{"formula": "Li2MgGeSe2S2", "sg": "C2, #5", "xc": "GAM", "remark": "doubtful", "hole eff. mass (directional harmonic avg.) [m_e]": 0.758}
{"formula": "ZnTiPt6", "sg": "P4/mmm", "xc": "r²SCAN+SOC", "cell volume per atom [Å3/atom]": 14.8}
{"formula": "LaInS2", "sg": "R-3m, #166", "xc": "r2SCAN", "cell volume per atom [Å3/atom]": 29.1}
{"formula": "SrMgAg2In2", "sg": "C2/m", "xc": "HSE06", "cell volume per atom [Å3/atom]": 25.3}
{"formula": "L12 Pt3Pd", "case": "at the lattice parameters of Pt3Ag", "xc": "r2SCAN", "average distance from each atom to its closest neighbor [Å]": 2.805, "⟨d⟩ from the Pd site to its 12 NNs [Å]": 2.805}
{"formula": "ZnAl2SnAs4", "sg": "I-42m, #121", "xc": "r²SCAN+SOC", "cell volume per atom [Å3/atom]": 24.0}
{"formula": "CrMn2Ni", "sg": "P4/mmm, #123", "case": "+0.75% uniaxial deformation along [100]", "xc": "PBEsol", "remark": "doubtful; without LO-TO splitting", "highest-frequency Γ mode without LO–TO splitting [cm-1]": 293}
{"formula": "Sr2IrZn", "sg": "R3m, #160", "xc": "r²SCAN+rVV10+SOC", "remark": "doubtful", "mean carrier speed at the Fermi energy [10⁵ m/s]": 3.921}